formula, symmetry, functional, hydrostatic pressure coefficient of the energy gap [meV/GPa], calculated V(dE_g/dV) [eV], calculated direct-gap volume deformation potential aV [eV], incompressibility K [GPa]
Ir₃Si₅, P2₁/c, DFT-r2SCAN, 15.1, -3.06, -3.01, 202
BiSbTeO6, P-31c, DFT-r2SCAN, -12.1, 1.48, 1.48, 122
tetragonal rubidium hexaiodotellurate(IV), P4/mnc, r2SCAN+rVV10, -107, 1.54, 0.78, 14.4
Mg2TeS, P3m1, r2SCAN+rVV10, 36.2, -1.68, -1.68, 46.3